Computed values

When the Al(CH$_{3}$)-covered Al/Cu-terminated θ-CuAl$_{2}$(101) surface (1.41 nm² of surface per periodic cell) is calculated with r2SCAN+rVV10//rev-vdW-DF2 (remark: not checked against measurements; lies above a mixture of thinner and denser layers in rev-vdW-DF2), the ΔE$_{f}$ per adsorbate at 2.8 nm^-2 vs. Al(s), CH$_{4}$(g), H$_{2}$(g), mean is 0.14 eV. We ran r2SCAN+rVV10//rev-vdW-DF2 on CH$_{3}$CH(CH$_{2}$)CH$_{3}$ on RuAl(110) with mixed Al/Ru termination (1.01 nm² of surface per periodic cell) (remark: not checked against measurements; the slab's lower magnetic state isn't used) and found that its mean reaction energy per adsorbate for forming the adlayer from CH$_{4}$(g) and H$_{2}$(g), at 1.0 nm⁻² is 1.90 eV, its mean reaction energy per adsorbate for forming the adlayer from CH$_{4}$(g) and H$_{2}$(g), at 2.0 nm⁻² is 1.85 eV, its mean reaction energy per adsorbate for forming the adlayer from CH$_{4}$(g) and H$_{2}$(g), at 3.0 nm⁻² is 1.91 eV, its mean reaction energy per adsorbate for forming the adlayer from CH$_{4}$(g) and H$_{2}$(g), at 3.9 nm⁻² is 2.03 eV and its mean reaction energy per adsorbate for forming the adlayer from CH$_{4}$(g) and H$_{2}$(g), at 4.9 nm⁻² is 2.52 eV. We ran rev-vdW-DF2 on a layer of adsorbed CH$_{3}$CH(CH$_{2}$)CH$_{3}$ on Al-terminated D0₂₃-ZrAl$_{3}$(110) (1.47 nm² of surface per periodic cell) (remark: not checked against measurements) and found that its mean reaction energy per adsorbate for forming the adlayer from CH$_{4}$(g) and H$_{2}$(g), at 0.7 nm⁻² is 2.01 eV, its mean reaction energy per adsorbate for forming the adlayer from CH$_{4}$(g) and H$_{2}$(g), at 1.4 nm⁻² is 2.01 eV, its mean reaction energy per adsorbate for forming the adlayer from CH$_{4}$(g) and H$_{2}$(g), at 2.0 nm⁻² is 1.98 eV, its mean reaction energy per adsorbate for forming the adlayer from CH$_{4}$(g) and H$_{2}$(g), at 2.7 nm⁻² is 1.99 eV, its mean reaction energy per adsorbate for forming the adlayer from CH$_{4}$(g) and H$_{2}$(g), at 3.4 nm⁻² is 2.00 eV and its mean reaction energy per adsorbate for forming the adlayer from CH$_{4}$(g) and H$_{2}$(g), at 4.1 nm⁻² is 2.01 eV. We ran optB88-vdW//rev-vdW-DF2 on N adatom overlayer on Si/Ti-terminated Ti$_{5}$Si$_{3}$(0001) (1.44 nm² of surface per periodic cell) (remark: not checked against measurements; the program warned about an electronic state) and found that its average formation energy per adsorbed species at 0.7 per square nanometre, relative to N$_{2}$ in the gas phase is -4.34 eV. We ran rev-vdW-DF2 on an adlayer of SiH on Rh(100) (1.16 nm² cell) and found that its mean reaction energy per adsorbate for forming the adlayer from SiH$_{4}$(g) and H$_{2}$(g), at 0.9 nm⁻² is -2.55 eV, its mean reaction energy per adsorbate for forming the adlayer from SiH$_{4}$(g) and H$_{2}$(g), at 5.2 nm⁻² is -2.66 eV, its mean reaction energy per adsorbate for forming the adlayer from SiH$_{4}$(g) and H$_{2}$(g), at 7.7 nm⁻² is -2.63 eV, its mean reaction energy per adsorbate for forming the adlayer from SiH$_{4}$(g) and H$_{2}$(g), at 10.3 nm⁻² is -2.44 eV, its mean reaction energy per adsorbate for forming the adlayer from SiH$_{4}$(g) and H$_{2}$(g), at 12.0 nm⁻² is -2.23 eV and its mean reaction energy per adsorbate for forming the adlayer from SiH$_{4}$(g) and H$_{2}$(g), at 13.8 nm⁻² is -2.01 eV. When an adlayer of EtCp on Al-terminated NiAl(100) (1.0 nm² cell) is calculated with r2SCAN+rVV10//rev-vdW-DF2 (remark: not checked against measurements), the mean reaction energy per adsorbate for forming the adlayer from CH$_{4}$(g) and H$_{2}$(g), at 1.0 nm⁻² is 5.46 eV, the mean reaction energy per adsorbate for forming the adlayer from CH$_{4}$(g) and H$_{2}$(g), at 2.0 nm⁻² is 5.56 eV, the mean reaction energy per adsorbate for forming the adlayer from CH$_{4}$(g) and H$_{2}$(g), at 3.0 nm⁻² is 5.76 eV and the mean reaction energy per adsorbate for forming the adlayer from CH$_{4}$(g) and H$_{2}$(g), at 4.0 nm⁻² is 6.53 eV. We ran rev-vdW-DF2 on η2-CuAl(001) (Al/Cu-terminated, axes b < c < a) with an adlayer of C atoms (1.23 nm² of surface per periodic cell) (remark: not checked against measurements; the surface itself rearranges) and found that its mean reaction energy per adsorbate for forming the adlayer from CH$_{4}$(g) and H$_{2}$(g), at 8.1 nm⁻² is 2.27 eV and its mean reaction energy per adsorbate for forming the adlayer from CH$_{4}$(g) and H$_{2}$(g), at 10.6 nm⁻² is 2.58 eV. When an adlayer of IrCp on Ir(100) (1.19 nm² of surface per periodic cell) is calculated with rev-vdW-DF2 (remark: not checked against measurements), the ΔE$_{f}$ per adsorbate at 0.8 nm^-2 vs. Ir(s), CH$_{4}$(g), H$_{2}$(g), mean is 3.89 eV, the ΔE$_{f}$ per adsorbate at 1.7 nm^-2 vs. Ir(s), CH$_{4}$(g), H$_{2}$(g), mean is 3.96 eV, the ΔE$_{f}$ per adsorbate at 2.5 nm^-2 vs. Ir(s), CH$_{4}$(g), H$_{2}$(g), mean is 4.12 eV, the ΔE$_{f}$ per adsorbate at 3.4 nm^-2 vs. Ir(s), CH$_{4}$(g), H$_{2}$(g), mean is 4.18 eV and the ΔE$_{f}$ per adsorbate at 4.2 nm^-2 vs. Ir(s), CH$_{4}$(g), H$_{2}$(g), mean is 4.81 eV.